First-principles data

Compound  Theory  Result
CHCHCHCHC adsorbed on Al-terminated θ-CuAl2(001)  rev-vdW-DF2  shortest C–Al bond length between adsorbate and surface 1.97 angstrom; max. C-C bond length (adsorbate) 1.54 angstrom; longest C–H bond in the adsorbed species 1.11 angstrom
ring-closed CCHCHCHCHCH adsorbed on the aluminum-terminated (110) face of Al₃Ti  rev-vdW-DF2  shortest C–Al bond length between adsorbate and surface 2.07 angstrom; max. C-C bond length (adsorbate) 1.42 angstrom